Computed values

| Crystal | Space group | System | Theory | Result |
|---|---|---|---|---|
| cubic SnCr<sub>4</sub>Se<sub>8</sub> | F-43m, no. 216 | - | DFT-r2SCAN | spin polarisation P(E<sub>F</sub>) 97 % |
| Y4IrIn | F-43m | - | DFT-r2SCAN | principal component of the electric field gradient at the iridium site 28.6 ×10²¹ V/m²; asymmetry parameter η of the Ir EFG tensor 0.00; magnitude of the Ir quadrupole coupling constant 564 MHz; position of the highest-frequency peak in the iridium NQR spectrum 282 MHz |
| cubic In<sub>2</sub>O<sub>3</sub> | - | As in an interstitial position, growth conditions most conducive to defect formation | r²SCAN with HSE06 band edges | defect formation energy with E<sub>F</sub> halfway between the VBM and CBM 0.73 eV |
| tetragonal Ir<sub>12</sub>Rh<sub>3</sub>Ni | P4/mmm, no. 123 | - | r²SCAN + spin-orbit coupling | m<sub>orb</sub>(Ni) for M ∥ c 0.017 Bohr magnetons; Ni orbital magnetic moment (spin quantization axis along [110]) 0.009 Bohr magnetons |
| trigonal Mo<sub>3</sub>WSe<sub>4</sub>S<sub>4</sub> | P3m1, no. 156 | positive charge carriers (holes) | HSE06 + spin-orbit coupling | highest power factor normalised by the relaxation time at room temperature 6.1 ×10¹⁰ W/(m K² s); highest power factor normalised by the relaxation time at 600 K 15 ×10¹⁰ W/(m K² s); highest power factor normalised by the relaxation time at 900 K 27 ×10¹⁰ W/(m K² s) |
| orthorhombic AuCu<sub>5</sub>Ge | Cmmm, no. 65 | - | DFT-r2SCAN | principal component of the electric field gradient at the gold site 22.6 ×10²¹ V/m²; asymmetry parameter η of the Au EFG tensor 0.35; magnitude of the Au quadrupole coupling constant 299 MHz; position of the highest-frequency peak in the gold NQR spectrum 153 MHz |
| cubic AuPd<sub>7</sub> | Fm-3m, no. 225 | - | DFT-r2SCAN | first (lowest) plasmon energy 21.75 eV |
| tetragonal PtRh<sub>2</sub>Ni | P4/mmm, no. 123 | - | r²SCAN + spin-orbit coupling | m<sub>orb</sub>(Ni) for M ∥ c 0.027 Bohr magnetons; m<sub>orb</sub>(Rh) for M ∥ c 0.055 Bohr magnetons; μ<sub>orb</sub> of Ni (spins ∥ a) 0.045 Bohr magnetons; μ<sub>orb</sub> of Rh (spins ∥ a) 0.056 Bohr magnetons; μ<sub>orb</sub> of Pt (spins ∥ a) 0.044 Bohr magnetons |